Calculated properties

Sc-doped polar orthorhombic (Pca2_1) Hf0.5Zr0.5O2 with Sc on 6.25% of cation sites, compensating vacancies on 1.56% and uncompensated vacancies on 1.56% of the O sites (stress-free, single Hf15Zr15Sc2O62 special quasirandom structure, lowest-barrier path found without constraints for polarization reversal in 32 formula units) was studied in LDA (remark: not checked against measurements; its saddle is one of uniform reversal; a path that begins at a vacancy wasn't tried), where its barrier height for polarization switching equals 31.7 meV per formula unit. monoclinic (P21/c) HfO2 with Al on 6.25% of the cation sites and compensating vacancies on 1.56% of the O sites, with the dopants filling adjacent cation planes in turn, normal to the polar phase's b axis (stress-free, Hf30Al2O63 cell) was studied in HSE (remark: not checked against measurements), where its theoretical VBM–CBM gap (counting any defect levels) equals 5.56 eV. Within HSE06 on r²SCAN geometries, an O atom (neighbours Ga at 1.83 Å (which has 4 O), Ga at 1.88 Å (4 O), In at 2.09 Å (4 O); 2.98 Å from the defect) at an O vacancy (charge +1; the missing O was bonded to 1 In and 2 Ga; nearest metals Ga at 1.8 Å, In at 2.0 Å, Ga at 2.5 Å, Ga at 3.4 Å and Ga at 3.5 Å) in indium gallium oxide (amorphous, 1 In per 5 Ga) (remark: not checked against measurements; a learned potential made the glass) is found to have a one-third of the trace of the ¹⁷O hyperfine tensor of -80.0 MHz, an oxygen-17 principal hyperfine parameter A of smallest magnitude of -68.0 MHz, a ¹⁷O hyperfine tensor eigenvalue of second-largest magnitude of -69.0 MHz and a largest-magnitude ¹⁷O A-tensor principal component of -102 MHz. Within GGA-PBEsol, diffusion of the Si self-interstitial along the coincidence interface of B20 CoSi(001) with Ta-terminated WC-type TaN(0001) (periodic interface cell with 8:21 surface cells, 0° between the lattices, TaN strain -0.5% × -1.5%) (remark: the same calculation in r2SCAN missed its lab check; an idealized interface; a path might leave an antisite behind; not relaxed in its magnetic state; the defect's lowest form includes an antisite, and might come apart; the interface was relaxed in a higher electronic state) is found to have a lowest-direction migration energy relative to bulk of 1.41 eV and a migration barrier in the easiest direction minus the bulk's, plus the segregation energy of -3.03 eV. Within r²SCAN+rVV10, polar orthorhombic Hf0.5Zr0.5O2 whose cation sites are 12.5% Y and 6.25% Ti, with 3.12% of the O sites vacant to compensate (zero pressure, one Hf13Zr13Y4Ti2O62 SQS) is found to have a mean BEC of Y of 4.02 e, a mean BEC of Hf of 5.22 e, a mean BEC of Zr of 5.27 e, a mean BEC of Ti of 4.86 e and a mean BEC of O of -2.62 e. Within LAK on r²SCAN geometries, an O atom (bonded to 2 Ga and 1 Zn; to 2 Ga and 2 Zn without the defect; 3.64 Å from the defect) at interstitial H (charge +1; as a hydroxyl; nearest metals Ga at 2.4 Å, Zn at 2.4 Å, Zn at 2.5 Å, Zn at 2.8 Å and Ga at 2.9 Å) in amorphous InGaZnO4 (a-InGaZnO4) (remark: such values missed their lab check; a learned potential made the glass) is found to have an oxygen-17 quadrupolar coupling C_Q of 4.64 MHz. Within r²SCAN + Landauer transport, Cu at the Σ3 (112)[1-10] coherent twin boundary in bcc Mo (on Mo sites, solute coverage 2.74 atoms/nm²) (remark: this method missed its lab check on pure metals' clean boundaries; may not be converged) is found to have an increase in resistance-area product over the clean boundary of 0.131 fΩ m², a RA product of 0.791 fΩ m², an average reflection probability R of 48.7 % and an area-normalised Landauer conductance, G/A of 0.6154 ×10¹⁵ S/m². Within RPBE ΔSCF on r²SCAN+rVV10 geometries, a surface Ru atom (bonded to 6 Al and 4 Ru, and to O of the adsorbate; level with the adsorbate-free surface's top heavy atom) beside reacted Si(OEt)4 (split into C6H15O3Si (on Al and Ru) and C2H5O (on Al and Ru)) on clean (110)-oriented RuAl surface (adsorbed at a surface density of 1.00 × 10¹⁴ per cm²) (remark: its lab check passed, but had no case like this; other products may be lower) is found to have a ΔEB(Ru 3d5/2) relative to the substrate line of 0.07 eV. Within transition-state theory on optB88-vdW//r²SCAN+rVV10, the reaction MoO2Cl2 → MoO2Cl* + Cl* at a full inhibitor layer of trimethoxy(propyl)silane (bound by Si(nPr)(OMe)3 + H* → SiC5H13O2* + CH4O; 2.5 per nm²), less one molecule per cell, on amorphous HfO2 with 6.7 OH per nm² (1.19 nm² cell, gas at 10 Pa) (remark: not checked against measurements; from a constrained structure, not a true saddle; one patch of a glass that a learned potential made; the product can fall back, so it assumes a further step that takes 1 s; with estimated vibrations) is found to have a log10 of the net turnover frequency in s⁻¹ at 250 °C, neglecting competing reactions of -2.7, a log10 of the net turnover frequency in s⁻¹ at 400 °C, neglecting competing reactions of -3.5 and a log10 of the net turnover frequency in s⁻¹ at 550 °C, neglecting competing reactions of -5.3. the electron-induced loss of a singly charged hydrogen cation from gas-phase SiHCl3 leaving neutral SiCl3 and 2 free electrons was studied in r²SCAN-D4//ωB97X-D3(BJ) (remark: not checked against measurements), where its thermochemical reaction threshold ΔE(0 K) equals 17.28 eV. gaseous MoHF⁺ (quartet, cation of: fluorohydridomolybdenum) was studied in ωB97X-D3(BJ), where its Mo–H interatomic distance equals 1.667 Å, its Mo–F interatomic distance equals 1.798 Å and its F–Mo–H angle equals 117 °. Within harmonic transition-state theory on rev-vdW-DF2, SiN(C(CH3)(NCH3))(CH3)* + Cl* formation from SiClN(C(CH3)(NCH3))(CH3)* on (100)-oriented, Co/Si-terminated CoSi (remark: this method missed its lab check on barriers) is found to have a log10 of the rate constant of the forward reaction in s⁻¹ at 200 °C of 10.5, a log10 of the rate constant of the forward reaction in s⁻¹ at 300 °C of 11.0, a log10 of the rate constant of the forward reaction in s⁻¹ at 400 °C of 11.3 and a log10 of the site-normalized backward rate constant in s⁻¹ at unit coverages, 300 °C of 12.7.